First-principles data

We ran r2SCAN+rVV10 on RuO₂(100) grown on CaTiO₃(001) and found that its shortest interfacial contact distance is 1.91 angstrom and its interfacial dipole shift is 1.27 eV.
We ran r2SCAN+rVV10 on I4/mmm VNi3(001) on R-3c AlF3(01-12) and found that its shortest interfacial contact distance is 1.97 angstrom and its interfacial dipole shift is -0.230 eV.
When Hf₅Al₃N(0001) grown on RuGa₂(001) is calculated with r2SCAN+rVV10, the shortest interfacial contact distance is 2.47 angstrom and the interfacial dipole shift is 0.0551 eV.
When TiSi(001) grown on ThNiSn(110) is calculated with r2SCAN+rVV10, the shortest interfacial contact distance is 2.29 angstrom and the interfacial dipole shift is 0.543 eV.
When V₂AlC(0001) grown on AlGa₃N₄(010) [wurtzite (11-20)] is calculated with r2SCAN+rVV10, the shortest interfacial contact distance is 2.17 angstrom and the interfacial dipole shift is 1.44 eV.
When HfIr₃(110) grown on La₂Hf₂O₇(110) is calculated with r2SCAN+rVV10, the shortest interfacial contact distance is 2.01 angstrom and the interfacial dipole shift is 1.11 eV.
When Al(100) grown on YTaO₄(010), coincidence cell 3 is calculated with r2SCAN+rVV10, the shortest interfacial contact distance is 1.91 angstrom and the interfacial dipole shift is 0.764 eV.
When BP(110) grown on Si(100), coincidence cell 3 is calculated with r2SCAN+rVV10, the shortest interfacial contact distance is 2.03 angstrom.
We ran r2SCAN+rVV10 on Pt(111) grown on AlPO₄(0001) and found that its shortest interfacial contact distance is 2.10 angstrom.
We ran r2SCAN+rVV10 on hexagonal C(0001) grown on SrH₂(001) and found that its shortest interfacial contact distance is 3.00 angstrom and its interfacial dipole shift is -0.105 eV.
When InGaZnO₄(112̄0) grown on trigonal SiO₂(101̄0) is calculated with r2SCAN+rVV10, the shortest interfacial contact distance is 1.61 angstrom and the interfacial dipole shift is -3.64 eV.
When Im-3m Ta(110) on P212121 ZnO2H2(001) is calculated with r2SCAN+rVV10, the shortest interfacial contact distance is 2.11 angstrom and the interfacial dipole shift is 0.369 eV.